First-principles data

r²SCAN gives Pd3CuAu [C2/c] a DOS at E_F with SOC of 0.71 per eV per atom.